A Ga atom (bonded to 4 O at 1.82 to 1.91 Å) (the higher in coupling of 2 such) in amorphous indium gallium zinc oxide with an atomic ratio of In:Ga:Zn = 2:2:1 (pristine structure from quench run 6) was studied in HSE06 on r2SCAN geometries (remark: such values missed their lab check; a learned potential made the glass), where its quadrupole coupling C_Q of ⁷¹Ga equals 25.9 MHz.
F atom elimination from GeFCl upon gas-phase electron capture to leave the GeCl⁻ anion was studied in PBE0-D3(BJ)//ωB97X-D3(BJ) (remark: not checked against measurements), where its thermochemical threshold energy at 0 K equals 3.98 eV.
Within PBEsol ΔSCF on r2SCAN+rVV10 geometries, an In atom (in C2H6In; bonded to 2 C, and to 2 O of the surface) of the adsorbed product of the step O-H* + InMe3 → O-InMe2* + CH4 on α-cristobalite SiO2(101) with 4.9 single silanols per nm² (coverage 0.61 per nm²) (remark: not checked against measurements; the product may have lower forms) is found to have a core-level In 3d5/2 binding-energy shift (relative to In bonded to 3 C in gaseous InMe3) of -0.10 eV.
A Zn atom (bonded to 4 O; 3.33 Å from the defect) at an O vacancy (charge 0; the missing O was bonded to 3 In; nearest metals In at 1.3 Å, In at 2.2 Å, In at 3.0 Å, Zn at 3.3 Å and In at 3.3 Å) in amorphous indium gallium zinc oxide with an atomic ratio of In:Ga:Zn = 5:1:6 was studied in DFT-r2SCAN (remark: such values missed their lab check; a learned potential made the glass; includes a lasting rearrangement of the glass), where its quadrupole coupling C_Q of ⁶⁷Zn equals 25.2 MHz and its field-gradient asymmetry η equals 0.46.
the gas-phase dissociative ionization e⁻ + RuCpH(CO) → RuCpH + CO⁺ + 2 e⁻ was studied in r2SCAN-D4//ωB97X-D3(BJ) (remark: not checked against measurements), where its thermochemical threshold energy at 0 K equals 16.37 eV.
Within ωB97M-V//ωB97X-D3(BJ), the gas-phase dissociation CoMe → Co + CH3 (remark: not checked against measurements; the double hybrid and the other functionals disagree) is found to have a bond dissociation energy at 0 K of 2.61 eV.
Within DFT-HSE06, the complex formed by a vacant In site and Sn at the In position in InP (in the most stable geometry along its diffusion pathway) (remark: the same calculation in r2SCAN missed its lab check) is found to have a lowest principal value of the elastic dipole (positive if it expands the crystal) (charge -2, Fermi level at the valence band top) of -9.5 eV, a middle principal value of the elastic dipole (positive if it expands the crystal) (charge -2, Fermi level at the valence band top) of -9.4 eV and a highest principal value of the elastic dipole (positive if it expands the crystal) (charge -2, Fermi level at the valence band top) of -8.6 eV.
interstitial C near the interface of SiO2 on 4H-SiC(11-20) (0.8 Å into the amorphous SiO2 from interface 1, bonded to 1 C + 1 O at charge +2, bonded to 1 C + 1 O + 1 Si at charge 0) was studied in TASK (remark: one site in one model; the same calculation in HSE06 missed its lab check), where its effective correlation energy U (charge +1) equals -1.44 eV.
Within LC-ωPBE-D3(BJ)/SMD//B3LYP-D4, the Ge(OH)3-OGe(OH)3 + HF2⁻ + NH4⁺ reaction (aqueous, Ge-O cleavage, GeO2 cluster model) (microsolvated by 3 additional H2O, c(preassociated etchant) = 1 mol/L, associative path) (remark: this method missed its lab check; the change with temperature is unreliable) is found to have a log10 of the Eyring rate per bond in s⁻¹ (80 °C, 1 mol/L of preassociated etchant) of 7.0.
Within PBEsol (partly with r2SCAN force constants) + T-matrix and Boltzmann transport, Co at the B position in zinc-blende BP (F-43m) (charge state +1, 1 unpaired electron, free-carrier scattering neglected) (remark: the same calculation in r2SCAN missed its lab check on dopants that give free carriers; leaves out scattering by the defect's spin or reorientation; rough, as its spin state depends on the k-points) is found to have a lattice thermal conductivity at 300 K (1e17 defects/cm³) of 484 W/(m K), a lattice thermal conductivity at 300 K (1e18 defects/cm³) of 427 W/(m K), a lattice thermal conductivity at 300 K (1e19 defects/cm³) of 266 W/(m K) and a lattice thermal conductivity at 300 K (1e20 defects/cm³) of 99.1 W/(m K).
Within RPBE//r2SCAN+rVV10, the reaction O-GaMe2* + O → O-GaMe(CH2)* + OH (hydrogen abstraction by a radical; following O-H* + GaMe3 → O-GaMe2* + CH4; the grafted Ga is bonded to one O and one OH of the surface) on β-phase Ga2O3(010) surface after hydroxylation, with areal densities of 5.8 nm⁻² for terminal OH and 5.8 nm⁻² for bridging OH (surface supercell of 1.37 nm²) (remark: not checked against measurements; a spin crossing wasn't calculated; its electronic state is in doubt) is found to have a reverse barrier (from the adsorbed products) of 0.56 eV and an overall barrier (largest rise from any state to a later one, desorption included) of 0.38 eV.
Within r2SCAN+rVV10//rev-vdW-DF2, Cl transfer from adsorbed SiCl2F to the Ni/Si-terminated NiSi(010) surface (unit cell with b < a < c) to give SiClF* and Cl* (remark: not checked against measurements) is found to have a reaction energy (each species adsorbed separately) of -0.80 eV.
Within scalar-relativistic r2SCAN, a free pair of neutral barium atoms (lowest-lying state found, measured from the free-atom dissociation limit) (remark: not checked against measurements) is found to have an interaction energy (1.4 Å apart) of 92.75 eV, an interaction energy (1.5 Å apart) of 67.24 eV, an interaction energy (1.6 Å apart) of 48.23 eV, an interaction energy (1.8 Å apart) of 24.87 eV, an interaction energy (2 Å apart) of 12.62 eV and an interaction energy (2.2 Å apart) of 6.079 eV.
Within PBEsol + Boltzmann transport with a constant relaxation time, CaCu5-type Cu5Sr (after r2SCAN structural relaxation) (remark: the same calculation in r2SCAN missed its lab check on Hall coefficients for a constant mean free path; a component's sign depends on the scattering that is assumed) is found to have an ordinary weak-field Hall coefficient at 295 K (negative if electron-like) (field along a) of 0.585 ×10⁻¹⁰ m³/C, an ordinary weak-field Hall coefficient at 295 K (negative if electron-like) (field along c) of -2.64 ×10⁻¹⁰ m³/C and an ordinary weak-field Hall coefficient at 295 K (negative if electron-like) (averaged over directions) of -0.491 ×10⁻¹⁰ m³/C.
a shorted capacitor of tetragonal (P4mm) BaTiO3 (001) between Co-ended CoAl(001) electrodes (17 cation planes thick, ending in TiO2, CsCl-type CoAl strained to fit the film, abrupt single-domain model, at the interface that the polarization points toward) was studied in r2SCAN+rVV10 (remark: not checked against measurements), where its distance from the film's outermost cations to the electrode's first plane equals 1.78 Å, its buckling of the electrode's first plane equals 0.00 Å, its Bader charge of the nearer half of the electrode equals 0.88 e/nm², its mean Bader charge of the film's outermost O equals -1.22 e and its greatest height of the film's O beyond its outermost cations equals -0.10 Å.
Within ωB97M-V//r2SCAN+rVV10, the etch step *TiF + HF(g) → *TiF-F + H (on 1 O) (HF splitting its H-F bond; once the site has reacted with 1 HF) on clean (101) surface of anatase TiO2 (cell area 1.16 nm²) (remark: not checked against measurements; other bonds change too) is found to have an energy of the same dissociation (from the separated reactants to its lowest product found, which may be bonded otherwise than in the equation) of 0.03 eV.
Within DD-RSH-CAM, an interstitial W atom in fluorite CaF2 (remark: a lower state may be missing; this method missed its lab check on levels) is found to have a zero phonon line (electron capture at charge +4) of 6.93 eV, a relaxation energy (electron capture at charge +4) of 1.73 eV, a mean phonon energy (electron capture at charge +4) of 64 meV, a lower bound on the Huang Rhys factor (electron capture at charge +4) of 27.2, a classical barrier to nonradiative capture (electron capture at charge +4) of 3.89 eV and an emission peak if radiative (electron capture at charge +4) of 5.19 eV.
Within PBEsol ΔSCF on r2SCAN+rVV10 geometries, an O atom (bonded to C, and to Zn of the surface) of intact adsorbed CoCp(CO)2 on bare non-crystalline InGaZnO4 (0.86 nm⁻² coverage) (remark: its lab check passed, but had no case like this; one small patch, and a learned potential made the glass; a bond of the surface opens) is found to have a core-level O 1s binding energy (from the vacuum level of the adsorbate-free surface, calibrated to one measured line) of 537.32 eV and a core-level O 1s binding-energy shift (relative to the substrate's own line) of 1.23 eV.
the dissociation step *CH2C(C)C → *CH2CC + *C on the (0001) facet of Ru was studied in rev-vdW-DF2 (remark: this method missed its lab check), where its activation barrier from the adsorbed reactant equals 0.50 eV.
Within ωB97M-V//ωB97X-D3(BJ), gaseous RuI2(CO)2⁻ (anion of: dicarbonyldiiodoruthenium) is found to have a ground-state spin multiplicity of 2.
Within ωB97M-V/C-PCM//B3LYP-D4, the aqueous cleavage of the Si-O bond of Si(OH)3-OSi(OH)3 (a cluster model of SiO2) by NH3 (3 further explicit waters, etchant at 1 mol/L, associative path) (remark: this method missed its lab check) is found to have a Gibbs energy of the reactant complex relative to the separated reactants (25 °C) of 11.8 kJ/mol, a Gibbs energy of the first transition state relative to the separated reactants (Si-N forms, 25 °C) of 39.8 kJ/mol, a Gibbs energy of the intermediate relative to the separated reactants (adduct, 25 °C) of 29.9 kJ/mol, a Gibbs energy of the second transition state relative to the separated reactants (Si-O breaks, 25 °C) of 100.1 kJ/mol and a Gibbs energy of the product complex relative to the separated reactants (25 °C) of 50.2 kJ/mol.
Within rev-vdW-DF2 on r2SCAN+rVV10 geometries, the reaction Si-C + HCl → Si-Cl + H-C of one molecule with one Si-C bond in organosilicate glass (SiCOH) with CH2 as a quarter of its bridges (modelled as Si32C16O48H32) (at one 1.87 Å bond picked for a low transition state, with the attacked Si bonded to 2 O and 2 C, and the leaving C to 2 H and 2 Si at angles of 109°, 110° and 111° to the bond) (remark: the same calculation in r2SCAN+rVV10 missed its lab check on reaction energies; the glass is a bond-switching model) is found to have a reaction energy (from the free gas and the empty glass, negative if favourable) of -0.02 eV.
Within DFT-PBEsol, tetragonal (P42/nmc) ZrO2 with Gd on 6.25% of the cation sites and compensating vacancies on 1.56% of the O sites (clamped to the polar phase's (001) plane at +3% biaxial strain, in its own lowest orientation, one quasi-random Zr30Gd2O63 cell) (remark: the same calculation in r2SCAN+rVV10 missed its lab check; the tetragonal cell is distorted, and is tetragonal only on average) is found to have an energy relative to the polar Pca21 film of -16.6 meV per formula unit.
The etch step (*N)2(*NH)SiF + NH3(g) → (*N)2SiF(NH2)···*NH2 (NH3 adding across the Si-N back bond (to *NH)) on β-Si3N4(0001) with a mixed termination of 6.0 NH2 nm⁻² and 6.0 NH nm⁻² (in-plane cell area of 1.50 nm²) was studied in HSE06-D3(BJ)//r2SCAN+rVV10 with a CCSD(T) cluster correction (remark: not checked against measurements), where its adsorption energy before reaction (negative if bound) equals -0.32 eV and its reaction energy (from the separated reactants to the product) equals 1.39 eV.